{"compound": "half-Heusler TiPtGe", "space_group": "F-43m", "method": "r2SCAN meta-GGA", "shear modulus (Hill average) [GPa]": 67.52, "Young's modulus (Hill average) [GPa]": 178.6, "elastic constant C11 [GPa]": 227.7, "elastic constant C12 [GPa]": 138.1, "elastic constant C44 [GPa]": 88.88, "Poisson's ratio (Hill average)": 0.323}
{"compound": "In₅AlAs₆", "space_group": "P3m1", "method": "DFT (PBEsol)", "remark": "without LO-TO splitting", "highest zone-center phonon frequency [cm-1]": 344}
{"compound": "CaCuMgSi2", "space_group": "I-4m2", "method": "r2SCAN meta-GGA", "density of states within about 0.2 eV of the Fermi level [states/eV per atom]": 0.190}
{"compound": "WMoCoAl", "space_group": "F4̄3m", "method": "HSE06 hybrid DFT", "volume [Å³/atom]": 14}
{"compound": "CdHg₂Te₃", "space_group": "Cmc2₁", "method": "Stillinger-Weber (force field)", "bulk modulus [GPa]": 42}
{"compound": "YGaO3", "space_group": "R3c", "method": "BLYP", "remark": "doubtful: it includes the strain energy of another functional's geometry", "formation energy [eV/atom]": -2.7}
{"compound": "BaIn₂O₄", "space_group": "Fd3̄m", "system": "under 1.5 GPa", "method": "DFT (PBEsol)", "lowest optical phonon at the zone centre (negative if imaginary) [cm⁻¹]": 94.17, "mean electronic relative permittivity": 4.412, "long-wavelength refractive index (mean over directions)": 2.100, "birefringence (extraordinary less ordinary index)": 0.000}
{"compound": "MgZn4Se5", "space_group": "R3m", "method": "DFT (PBEsol)", "remark": "doubtful", "lattice thermal conductivity along the c axis at 300 K [W/(m K)]": 9.308}